Calculated properties

TM gives Sr4CrFeO6 (C2/m, No. 12) (remark: not the ground state; doubtful: it includes the strain energy of another functional's geometry) an energy of mixing from Sr2FeO3 and Sr2CrO3 in the Immm structure of -10.36 meV/atom.